amorphous multicomponent oxide with In, Ga and Zn cations in a mole ratio of 3:2:1, In atom (bonded to 5 O at 2.03 to 2.26 Å), non-defective cell, melt-quench realization 4 | LAK on r²SCAN geometries (remark: such values missed their lab check, which had only other elements; a learned potential made the glass) | C_Q(¹¹⁵In): 208 MHz
one Cu adatom at the A step of Hf(0001), the step with a square microfacet | RPBE (remark: the same calculation in r2SCAN+rVV10 missed its lab check on barriers; the program warned about an electronic state; the slab's magnetism may be an artefact) | activation energy for adatom hopping along the foot of the step: 0.371 eV
amorphous TiSi2O6 network, one CH4 molecule, at one cell's bottleneck, in a ring of 4 Ti, 4 Si and 8 O atoms, centred 1.79 Å from the nearest atom of the undisturbed glass, closest contact H to O 2.20 Å | transition-state theory on r²SCAN+rVV10 (remark: not checked against measurements; a learned potential made the glass; bonds of the glass change; uncertain by an order of magnitude or more; a real film may be far more permeable) | log10 permeability coefficient (mol m⁻¹ s⁻¹ Pa⁻¹) for that cell at 25 °C, dilute gas: -47.8 | log10 permeability coefficient (mol m⁻¹ s⁻¹ Pa⁻¹) for that cell at 200 °C, dilute gas: -35.8 | log10 permeability coefficient (mol m⁻¹ s⁻¹ Pa⁻¹) for that cell at 400 °C, dilute gas: -29.7 | log10 permeability coefficient (mol m⁻¹ s⁻¹ Pa⁻¹) for that cell at 900 °C, dilute gas: -23.3
Mg_Ti defect 0.8 Å beneath the Si/Ti-terminated (210) surface of TiSi, a > c > b | BEEF-vdW on rescaled rev-vdW-DF2 geometries (remark: the same calculation in rev-vdW-DF2 missed its lab check on pure metals) | formation energy of substitutional Mg on the Ti site (referenced to the elemental solids): 1.42 eV | energy of segregation from the corresponding site 5.1 Å deep to this site (negative if favorable): -0.93 eV